Crystal, Symmetry, Case, Functional, Remark, Result, experiment
MgCuZn2, I4/mmm, -, DFT-PBEsol, -, elastic Debye temperature 276.6 K, -
AlB3P2Bi2, Cmm2, -, DFT (LDA), -, density of states within about 0.2 eV of the Fermi level 0.297 states/eV per atom, -
ZnAlSbTe, R3m, -, PET-OMAD-S+D3(BJ) (machine-learned potential), -, formation energy -0.17 eV/atom, -
ordered Ga0.5Al0.5P, P-4m2, +1.5% uniaxial strain along [100], GFN1-xTB (tight binding), -, volume 22.1 Å³/atom, -
WRuAg2, I-4m2, -, DFT-PBEsol, -, density of states within about 0.2 eV of the Fermi level 0.580 states/eV per atom; mean Fermi velocity 3.055 10⁵ m/s, -
CaLaCu, Cmcm, -, DFT-PBEsol, -, density of states within about 0.2 eV of the Fermi level 1.063 states/eV per atom, -
YOs2Al2B, P4/mmm, -, DFT (r2SCAN), -, elastic constant C33 284.7 GPa; elastic constant C44 71.97 GPa; Poisson's ratio (Hill average) 0.246; longitudinal speed of sound in a polycrystal 5.818 km/s; transverse speed of sound in a polycrystal 3.378 km/s; elastic Debye temperature 443.1 K, -
BaAlSb2O8, P-3m1, -, DFT (LDA), without LO-TO splitting, highest zone-center phonon frequency 866 cm-1, -
GeBi2Te4, R-3m, -, r²SCAN+rVV10, -, formation energy -0.19 eV/atom, formation enthalpy = -114 kJ/mol
LaLuSe3, Pnma, -, MACE-MPA-0 (machine-learned potential), -, formation energy -1.96 eV/atom, -
rhombohedral Al4C3, -, -, DFT-PBEsol, -, lowest optical phonon at the zone centre (negative if imaginary) 167.8 cm⁻¹; mean lattice thermal conductivity at 300 K 26.06 W/(m K); lattice thermal conductivity across the c axis at 300 K 26.79 W/(m K); lattice thermal conductivity along the c axis at 300 K 24.59 W/(m K); mean lattice thermal conductivity at 300 K with a single isotope of each element 26.11 W/(m K), -
AlB2N2P, I-4m2, -, PBE0, -, computed smallest direct gap 3.060 eV, -
MgZrN2, R-3m, at 15 GPa, TASK, -, computed smallest direct gap 2.746 eV, -
MgPbSn4Se5S, Pm, -, DFT (r2SCAN), -, shear modulus (Hill average) 18.45 GPa; Young's modulus (Hill average) 45.64 GPa; highest zone-centre vibration of the computed cell 254.2 cm⁻¹; Poisson's ratio (Hill average) 0.237; longitudinal speed of sound in a polycrystal 3.037 km/s; transverse speed of sound in a polycrystal 1.783 km/s, -
Ca2AlBiO6, R3, -, DSH, -, computed band gap 4.64 eV, -
As3P, P-1, -, HSE06+D3(BJ), -, computed band gap 0.33 eV, -
NbZnIn2, P4/mmm, -, DFT-PBEsol, -, lowest optical phonon at the zone centre (negative if imaginary) 110.9 cm⁻¹; resistivity from phonons at 300 K (in the basal plane) 41.42 μΩ cm; resistivity from phonons at 300 K (along c) 41.77 μΩ cm; electron-phonon coupling constant λ 0.971; electrons' mean free path at 300 K 3.762 nm, -
InPS3Se, P1, -, DFT-PBEsol, -, lowest optical phonon at the zone centre (negative if imaginary) 61.72 cm⁻¹; mean electronic relative permittivity 6.463; long-wavelength refractive index (mean over directions) 2.542, -
Na2AlI3, Immm, -, r²SCAN+SOC, -, volume 35.0 Å³/atom, -
B5N4Sb, I-4, -, GFN1-xTB (tight binding), -, hole mass (harmonic mean over directions) 0.875 m_e; shear modulus (Hill average) 164.6 GPa; Young's modulus (Hill average) 401.9 GPa; elastic constant C11 476.6 GPa; elastic constant C12 65.16 GPa, -
hexagonal ZrO, -, -, DFT (r2SCAN), -, density 6.918 g/cm³; mean distance to the nearest neighbour 2.184 Å; lattice constant a 5.284 Å; lattice constant c 3.193 Å; mean distance from the Zr site to its first shell of neighbours 2.240 Å, -
BaAg2As2, I4/mmm, -, SevenNet-l3i5 (machine-learned potential), -, formation energy -0.53 eV/atom, -
HfTiSi, I4/mmm, -, DFT-PBEsol, -, phonon-limited resistivity at 300 K 32.0 μΩ cm, -
ordered HfTe0.5Se0.5, Pc, -, N12-SX, -, computed band gap 0.00 eV, -